Calculated properties

## Ag₃Ni₂La₄ [#10]
r²SCAN results
interband ε2 (3 eV): 9.7
interband ε2 (5 eV): 5.3

## Ba8RhPdAu2 [P2/m]
r²SCAN results
volume: 46 Å³ per atom

## PaCoNaO₄ [#74]
HSE06 results
calculated least direct gap: 4.42 eV
calculated band gap with spin-orbit coupling: 4.26 eV

## Pt₃MgSr₃ [#63]
r²SCAN results
electrons per atom (filled shells, Pt 5d): 9.4
band centre from the Fermi level (filled shells, Pt 5d): -2.97 eV

## SnAg₂Te₂S [#36]
r²SCAN+rVV10 results
mean electron effective mass: 0.09 electron masses

## Pd₂RhY₃ [#65]
r²SCAN results
permittivity at 633 nm (ε1): -5.1
permittivity at 633 nm (ε2): 8.6

## Sn₂PdSr [#166]
r²SCAN results
calculated band gap: 0.0 eV

## ScSbSe [#129], 121Sb Mössbauer effect
r²SCAN results
isomer shift against InSb (Sb): -1.40 mm/s
quadrupole coupling (Sb): 12.58 mm/s
field gradient Vzz (Sb): -28.7 ×10²¹ V/m²
field gradient's asymmetry (Sb): 0.00